Crystal & Symmetry & Functional & Remark & Calculated E_gap [eV] \\
\hline
hexagonal AcN3Zn3 & No. 176 & DD-RSH-CAM with spin-orbit coupling & - & 1.8 \\
rhombohedral Cu3K2P2Rb & No. 166 & r2SCAN & - & 1.5 \\
Rb2PdI6 & I4/mmm & HSE06 with spin-orbit coupling & - & 0.6 \\
triclinic P3Pt2S & No. 2 & r2SCAN & - & 0.8 \\
orthorhombic LiNdO6Ti2 & No. 57 & HSE06 & 4f levels left out & 4.2 \\
rhombohedral KLuO2 & No. 166 & HSE06 & - & 5.4 \\
RbCdAs3O6 & P3 & r2SCAN & - & 2.7 \\
CaMgIn2 & Fm-3m & HSE06 & - & 0.0 \\